Calculated properties

Compound; Space group; System; Theory; Remark; Result
CoNiGeSi; Pm; -1% biaxial strain in the (001) plane; PET-OMat-S (machine-learned potential); -; "energy relative to the unstrained cell 2.056 meV/atom; mean in-plane stress, positive in tension -2.585 GPa"
Ga₂TeSe; P6₃mc; +1.5% biaxial strain in the (0001) plane; r²SCAN+rVV10; -; "energy relative to the unstrained cell 3.966 meV/atom; mean in-plane stress, positive in tension 1.495 GPa"
zinc blende gallium nitride; F4̄3m; -0.75% biaxial strain in the (001) plane; GFN1-xTB (tight binding); -; "energy relative to the unstrained cell 0.684 meV/atom; mean in-plane stress, positive in tension -1.153 GPa"
TiSO₅; Pnma; +1% uniaxial strain along [010]; CHGNet 0.3.0 (machine-learned potential); -; "energy relative to the unstrained cell 0.423 meV/atom; uniaxial stress, positive in tension 0.924 GPa"
HfZrSi2O8; I-4m2; +4.5% biaxial strain in the (001) plane; SevenNet-l3i5 (machine-learned potential); -; "energy relative to the unstrained cell 41.91 meV/atom; mean in-plane stress, positive in tension 11.97 GPa"
Ge₃SiO₈; P2; +0.5% biaxial strain in the (001) plane; r2SCAN; -; "energy relative to the unstrained cell 0.572 meV/atom; mean in-plane stress, positive in tension 2.564 GPa"
Al₂BiLuO₆; R3; +2.4% biaxial strain in the (0001) plane, other dimensions held; PBE; doubtful; energy relative to the unstrained cell 16.15 meV/atom
AuRbC₂N₂; R3̄; -1.6% biaxial strain in the (0001) plane; revPBE; -; "energy relative to the unstrained cell 0.403 meV/atom; mean in-plane stress, positive in tension -0.146 GPa"
ZnMg₂O₃; C2/m; -2% biaxial strain in the (001) plane; rigid-ion Morse (force field); -; "energy relative to the unstrained cell 8.616 meV/atom; mean in-plane stress, positive in tension -7.664 GPa"
Cu₆Au; R3̄m; -1.5% uniaxial strain along [0001]; PET-OMat-S (machine-learned potential); -; "energy relative to the unstrained cell 1.451 meV/atom; uniaxial stress, positive in tension -2.388 GPa"
GeSiO₄; Cmmm; +1% uniaxial strain along [100]; MACE-MPA-0 (machine-learned potential); -; "energy relative to the unstrained cell 1.209 meV/atom; uniaxial stress, positive in tension 4.329 GPa"
Cs₂SnI₆ (cesium tin(IV) iodide); Fm3̄m; -1% uniaxial strain along [001]; LDA; -; "energy relative to the unstrained cell 0.106 meV/atom; uniaxial stress, positive in tension -0.101 GPa"
CaCl2-type calcium bromide; -; -1% uniaxial strain along [010]; PBEsol; -; "energy relative to the unstrained cell 0.172 meV/atom; uniaxial stress, positive in tension -0.158 GPa"
Ga₃AsSb₂; Imm2; -1.6% uniaxial strain along [100]; PBE; -; "energy relative to the unstrained cell 1.886 meV/atom; uniaxial stress, positive in tension -1.374 GPa"
Zn₄MgO₅; I4̄m2; -4.5% biaxial strain in the (100) plane, other dimensions held; rigid-ion Morse (force field); -; "energy relative to the unstrained cell 53.59 meV/atom; mean in-plane stress, positive in tension -17.85 GPa"
GaCuSiO₄; Cc; +1% biaxial strain in the (001) plane; SevenNet-l3i5 (machine-learned potential); doubtful: it relaxed to a cell whose proportions differ from the given one's by over 8%; "energy relative to the unstrained cell 0.947 meV/atom; mean in-plane stress, positive in tension 1.306 GPa"
Al₃Ga₂InN₆; Cm; +2.4% biaxial strain in the (010) plane, other dimensions held; PBE; -; "energy relative to the unstrained cell 16.61 meV/atom; mean in-plane stress, positive in tension 9.088 GPa"
AgKTe; P4/nmm; +1.5% uniaxial strain along [100], other dimensions held; PBEsol; -; "energy relative to the unstrained cell 1.042 meV/atom; uniaxial stress, positive in tension 0.751 GPa"
TlO4Cl; F-43m; +2.25% biaxial strain in the (110) plane; PBE; -; "energy relative to the unstrained cell 0.458 meV/atom; mean in-plane stress, positive in tension 0.365 GPa"
AlLiPI; P6₃mc; +2% biaxial strain in the (0001) plane; PET-MAD-S 1.6 (machine-learned potential); -; "energy relative to the unstrained cell 3.864 meV/atom; mean in-plane stress, positive in tension 1.102 GPa"
Co₂NiB; Pnma; +0.75% biaxial strain in the (001) plane; PET-OMat-S (machine-learned potential); -; "energy relative to the unstrained cell 0.999 meV/atom; mean in-plane stress, positive in tension 2.270 GPa"
WHfO₅; Pm; +2.4% uniaxial strain along [001]; PBEsol; -; "energy relative to the unstrained cell 1.906 meV/atom; uniaxial stress, positive in tension 1.866 GPa"
InScN₂; P4/mmm; +1.5% uniaxial strain along [001], other dimensions held; optB88-vdW; -; "energy relative to the unstrained cell 2.267 meV/atom; uniaxial stress, positive in tension 3.832 GPa"
AgAu₅; P2/m; -1.2% biaxial strain in the (001) plane; EAM (force field); -; "energy relative to the unstrained cell 3.207 meV/atom; mean in-plane stress, positive in tension -2.620 GPa"
GeSi₂N₄; Pm; +3% uniaxial strain along [010]; PBEsol; doubtful; energy relative to the unstrained cell 13.00 meV/atom
AlIn₇As₈; Pmm2; +4.5% biaxial strain in the (001) plane, other dimensions held; r2SCAN; -; "energy relative to the unstrained cell 40.88 meV/atom; mean in-plane stress, positive in tension 4.758 GPa"
Mn3FeNi12; P4/mmm; +4.5% biaxial strain in the (001) plane; MEAM (force field); -; "energy relative to the unstrained cell 28.20 meV/atom; mean in-plane stress, positive in tension 8.429 GPa"
Ge5SiN8; Pm; -1% biaxial strain in the (100) plane; PET-OMAD-S (machine-learned potential); -; "energy relative to the unstrained cell 2.625 meV/atom; mean in-plane stress, positive in tension -3.509 GPa"
tetragonal zirconia; -; -2.4% biaxial strain in the (001) plane; rigid-ion Morse (force field); doubtful; "energy relative to the unstrained cell 31.34 meV/atom; mean in-plane stress, positive in tension -19.78 GPa"
W4S7Se; P3m1; +0.8% uniaxial strain along [1-100]; GFN1-xTB (tight binding); -; "energy relative to the unstrained cell 0.656 meV/atom; uniaxial stress, positive in tension 1.515 GPa"
Co₆TiMgC₂; P4/mmm; -1% uniaxial strain along [100]; MACE-MPA-0 (machine-learned potential); -; "energy relative to the unstrained cell 1.037 meV/atom; uniaxial stress, positive in tension -3.150 GPa"
LaLuO3; Pnma; +2% uniaxial strain along [001]; MACE-MPA-0+D3(BJ) (machine-learned potential); -; "energy relative to the unstrained cell 3.287 meV/atom; uniaxial stress, positive in tension 3.719 GPa"